Calculated properties

ordered Ge$_{2.75}$Si$_{0.25}$C (Pm), substitutional nitrogen impurity at the carbon site (site 1 of 4), 1-in-8 replacement
functional: r²SCAN
lattice constant a: 8.418 Å
lattice constant b: 3.636 Å
lattice constant c: 8.694 Å
mean distance from the doped site to its 4 nearest neighbours: 2.093 Å
change in volume per atom: 0.439 %

AlAg (P4/mmm), (100) surface, 4.3 Å slab
functional: GGA-PBEsol
density of states within about 0.2 eV of the Fermi level: 0.430 states/eV per atom

Ta$_2$ZrMgO$_8$ (P2), neutral vacancy on the oxygen sublattice (site 4 of 4), periodic cell with 24 atoms
functional: HSE
calculated widest gap near the Fermi level: 3.239 eV
calculated gap between filled and empty levels: 2.020 eV

AuAg$_2$Na$_3$C$_6$ (C2/m)
functional: HSEsol
bulk modulus: 44 GPa

Co$_8$Rh (I4/mmm), (100) surface, 7.5 Å slab
functional: HSE
calculated band gap: 0.00 eV

CdBa$_2$B$_2$O$_6$ (C2/m)
functional: GGA-PBEsol
calculated smallest direct gap: 3.273 eV

NbTiSb (P4/nmm)
functional: r²SCAN+SOC
volume: 18.7 Å³/atom

wurtzite CdSe (P63mc), Si substituting for Se, 1 in 18
functional: r²SCANh
remark: doubtful
calculated widest gap near the Fermi level: 0.685 eV
calculated gap between filled and empty levels: 0.685 eV
experiment: undoped CdSe (α, P63mc): band gap 1.74 eV (298 K)

PdPt$_3$Ca$_2$Ge$_4$ (C222), substitutional antimony impurity at the germanium site (site 2 of 3), 1-in-12 replacement
functional: r²SCAN
substitution energy: 0.42 eV

Al$_3$Cu$_2$IrY$_3$ (P$\bar{6}$2m)
functional: AM05
volume: 18.8 Å³/atom

IrFe$_2$ (C2/m), (001) surface, 17.5 Å slab
functional: r²SCAN
net magnetic moment: 2.26 μB/atom

D024 Pd$_3$Ti (P6$_3$/mmc)
functional: HSE
density of states within about 0.4 eV of the Fermi level: 0.269 states/eV per atom

Sn$_2$Si$_6$C$_7$Ge (Cm), neutral vacancy on the carbon sublattice (site 4 of 7), 32-atom cell, chemical potentials of the pure elements
functional: r²SCAN
formation energy: 1.11 eV

Sc3Rh4Zn (R-3m), (10-10) surface, 6.4 Å film
functional: r²SCAN
calculated band gap: 0.00 eV

Heusler AlCu$_2$Ti, substitutional tantalum impurity at the titanium site, 1-in-8 replacement
functional: optPBE-vdW
remark: doubtful: it includes the strain energy of another functional's geometry
substitution energy: 1.12 eV

ZnSnSe$_2$ (P6$_3$mc), 2D sheet, 3 ML
functional: HSE06+D3(BJ)
remark: doubtful
electron affinity: 6.29 eV

Pd$_4$V$_3$ (Cmmm), substitutional silver impurity at the palladium site (15-fold site), 1-in-16 replacement
functional: r²SCAN+SOC
density of states within about 0.4 eV of the Fermi level: 0.843 states/eV per atom

famatinite-type Cu$_3$AsSe$_4$, substitutional vanadium impurity at the copper site (site 2 of 2), 16.7% V-doped
functional: HSE
density of states within about 0.4 eV of the Fermi level: 0.093 states/eV per atom

SrMg3La2 (P4/mmm), (101) surface, 15.1 Å film
functional: GGA-PBEsol
density of states within about 0.2 eV of the Fermi level: 1.109 states/eV per atom

Zn$_7$CdS$_5$Se$_3$ (P3m1), substitutional antimony impurity at the sulfur site (site 2 of 5), 1-in-15 replacement
functional: GGA-PBEsol
remark: doubtful: the moment doesn't fit the electron count, so bands are partly filled on this k-mesh
net spin moment of the cell: 0.748 μB
largest spin moment on one atom: 0.170 μB

CsAuNH3 (C2/c), Ba substituting for Cs, 1 in 8
functional: r²SCAN+D3(BJ)
remark: doubtful
net spin moment of the cell: 0.166 μB
largest spin moment on one atom: 0.008 μB

Co3Pt4Ni2, (100) film, about 8 Å thick (on the ordered crystal's own axes), with Cu for the outermost Pt
functional: r²SCAN
density of states within about 0.2 eV of the Fermi level: 0.748 states/eV per atom
spin polarisation near the Fermi level: -51.81 %
largest spin moment on one atom: 2.182 μB

TaSn2Se6, neutral Se-on-Sn antisite in a sheet, 27-atom cell, from the pure elements
functional: r²SCAN
formation energy: 2.01 eV

Ag$_2$RhSr$_4$ (C2/m), (110) surface, 4.4 Å slab
functional: r²SCAN+rVV10
density of states within about 0.2 eV of the Fermi level: 0.528 states/eV per atom

CuNi$_4$Y$_2$As$_3$ (P$\bar{4}$m2)
functional: LDA
density of states within about 0.4 eV of the Fermi level: 0.577 states/eV per atom

TiV2Cr (P4/mmm), (110) surface, 6.2 Å film
functional: r²SCAN+rVV10
work function: 4.78 eV

AlIn$_4$P$_4$Sb (I$\bar{4}$m2)
functional: PET-OMat-S (machine-learned potential)
bulk modulus: 56 GPa

TaW2Mo3 (P4/mmm), Sn substituting for Ta, 1 in 4
functional: rev-vdW-DF2
density of states within about 0.4 eV of the Fermi level: 0.565 states/eV per atom

GaZnMgPN$_4$ (Pc)
functional: r²SCAN+D3(BJ)-ATM
volume: 10.7 Å³/atom

CuIrS2 (C2/m), (001) surface, 12.2 Å film
functional: HSE
calculated smallest direct gap: 1.618 eV

Al$_7$AuSr$_2$ (P4mm), neutral strontium interstitial, periodic cell with 40 atoms
functional: HSE
density of states within about 0.4 eV of the Fermi level: 0.249 states/eV per atom

ordered Si$_{0.5}$Sn$_{0.5}$ (C2), substitutional antimony impurity at the tin site (site 3 of 5), 1-in-15 replacement
functional: AM05
remark: doubtful: it includes the strain energy of another functional's geometry
substitution energy: 0.44 eV